LAK on r2SCAN geometries predicts that an O atom (bonded to 3 Ga; 2.62 Å from the defect) at interstitial H (charge +1; as a hydroxyl; nearest metals Ga at 2.2 Å, Ga at 2.3 Å, Ga at 2.6 Å, Ga at 2.9 Å and Ga at 2.9 Å) in a-Ga2O3 (remark: such values missed their lab check; a learned potential made the glass; includes a lasting rearrangement of the glass) has a ¹⁷O NMR quadrupolar coupling parameter C_Q of 4.75 MHz.
r2SCAN meta-GGA gives interstitial H in amorphous In-Ga-Zn oxide (In:Ga:Zn = 1:1:4) (charge 0, with H bonded to Zn at 1.67 Å, Zn at 1.70 Å, and 2.57 Å from the nearest O) (remark: a learned potential made the glass) a net atomic charge of H from Bader analysis of -0.27 e.